When a (10-10) slab of SrMgAg2Ga2 (about 12 Å thick, with Zn for the outermost Ag) is calculated with DFT (PBEsol), the mean nearest-neighbor separation is 2.734 angstrom, the z_max − z_min of the atomic positions is 10.36 angstrom and the substituent–host nearest-neighbor distance in the film is 2.476 angstrom.
We ran HSE06 hybrid DFT on a neutral Ca vacancy in Ca3CoIn3Sn2 in P-62m (27-atom cell) and found that its DOS within ~0.4 eV of EF is 0.359 states/eV per atom.
We ran r2SCAN meta-GGA on the (110) surface of MgYHgTl in F-43m (10.2 Å film) (remark: doubtful: it includes the strain energy of another functional's geometry) and found that its specific surface energy is 0.72 J m-2.
We ran DFT (PBEsol) on VMnRuCo in No. 216 and found that its a-axis lattice constant is 5.812 angstrom.
We ran r2SCAN meta-GGA on a Hg-on-Zn substitution (Hg_Zn) in FeZnO3 in No. 148 (1 in 8) and found that its a-axis lattice constant is 5.051 angstrom, its unit-cell parameter c is 13.85 angstrom and its change in average atomic volume is 2.643 %.
We ran MACE-MPA-0 (machine-learned potential) on Ta2NbCo9 in R-3m and found that its lowest zone-centre optic mode frequency (negative when imaginary) is 87.32 cm-1.
When a neutral vacancy on the Ba sublattice (V_Ba) (next to 2 Al and 10 Ga) in ordered BaGa1.5Al0.5 in No. 69 (24-atom cell) is calculated with WC, the DOS within ~0.4 eV of EF is 0.674 states/eV per atom.
We ran optB86b-vdW on a two-dimensional crystal of Th2S2SeH2 in No. 166 (3 layers) and found that its valence band maximum below the vacuum level is 7.23 eV.
We ran PET-OMAD-S (machine-learned potential) on La4Cs4Se3STe4 in No. 160 and found that its bulk modulus is 28 GPa.
We ran PET-OMAD-S (machine-learned potential) on Zr3SnN in No. 63 and found that its V/N is 17.9 Å³/atom.
We ran optB86b-vdW on Ni4AgAl5 in P4/mmm and found that its DOS within ~0.2 eV of EF is 0.368 states/eV per atom.
When NbV2C2 in R-3m is calculated with DFT (PBEsol), the DOS within ~0.2 eV of EF is 0.523 states/eV per atom, the GH is 137.6 GPa, the E_Hill is 348.1 GPa, the c11 is 483.6 GPa, the c12 is 114.2 GPa and the c13 is 148.7 GPa.